When Al substituting for C at the (111) coherent twin boundary in SiC (silicon carbide) (space group F-43m) (a rotation twin, charge -1) is calculated with r2SCAN (remark: not checked against measurements), the dopant segregation energy at the site closest to the fault plane, taken from the side of the polar fault with the lower dopant energy, negative values meaning segregation is favored is 0.095 eV and the dopant segregation energy at the most favorable site near the fault, taken from the side of the polar fault with the lower dopant energy, negative values meaning segregation is favored is -0.013 eV.

We ran PBEsol on r²SCAN geometries on nickel on the ruthenium sublattice at the γ<sub>us</sub> configuration for (0001) slip by 1/3[1-100] in Ru (ruthenium) (space group P6<sub>3</sub>/mmc) (remark: not checked against measurements; the reference site may not be converged) and found that its ΔE<sub>seg</sub> (site adjacent to the fault plane, nearest position, negative = segregation favored) is -0.343 eV.